DFT results

We ran r2SCAN+rVV10 on a shorted Hf0.5Zr0.5O2-based FeCAP (Pca21 phase, (111) orientation) with Rh(111) electrodes (6 cation planes thick, ordered alloy, fcc Rh strained to fit the film, abrupt single-domain model, polarization counted from cubic fluorite, with 1/2 O removed and 1/2 N added for each outermost cation at its top interface, polarized away from the top interface, at the interface that the polarization points toward) (remark: not checked against measurements) and found that its areal density of contacts from the film's O to the electrode's Rh is 6.6 per nm², its shortest length of contacts from the film's O to the electrode's Rh is 2.01 Å, its mean length of contacts from the film's O to the electrode's Rh is 2.06 Å, its areal density of contacts from the film's Zr to the electrode's Rh is 17.7 per nm², its shortest length of contacts from the film's Zr to the electrode's Rh is 2.85 Å and its mean length of contacts from the film's Zr to the electrode's Rh is 3.35 Å.